When tris(tert-butoxy)(hydroxy)silane adsorbed on a full inhibitor layer of butanethiol (bound by BuSH → C4H9S* + ½ H2; 5.7 per nm²) on bare Ru(0001) surface (lateral cell area: 1.57 nm²) is calculated with r2SCAN+rVV10, the shortest distance from the molecule's O to an inhibitor's H is 2.38 Å, the height of the precursor's Si above the undisturbed layer's top heavy atom is 2.7 Å and the net Bader charge of the adsorbed molecule is 0.01 e.
When Co(CO)3(NO) adsorbed on a full inhibitor layer of aniline (bound by aniline → C6H6N* + ½ H2; 4.5 per nm²) on bare TiN(100) (1.78 nm² cell) is calculated with r2SCAN+rVV10, the shortest distance from the molecule's O to an inhibitor's H is 2.58 Å, the height of the precursor's Co above the undisturbed layer's top heavy atom is 3.7 Å and the net Bader charge of the adsorbed molecule is -0.02 e.
We ran r2SCAN+rVV10 on W(CO)6 adsorbed on a full inhibitor layer of butanethiol (bound by BuSH → C4H9S* + ½ H2; 6.1 per nm²) on bare W(110) surface (lateral cell area: 1.48 nm²) and found that its shortest distance from the molecule's O to an inhibitor's H is 2.72 Å, its height of the precursor's W above the undisturbed layer's top heavy atom is 4.2 Å and its net Bader charge of the adsorbed molecule is -0.11 e.